compound	symmetry	functional	mean atomic volume [Å³ per atom]
SnSi	Cm	GFN1-xTB (tight binding)	26.8
cubic Be3HgSe4 (beryllium mercury selenide)	#215	DFT (PBEsol)	19.6